First-principles data

Cs3RbO4 (C2) / PBEsol / average distance from Cs to its 6 nearest neighbors: 2.952 Å / average distance from Rb to its 6 nearest neighbors: 2.893 Å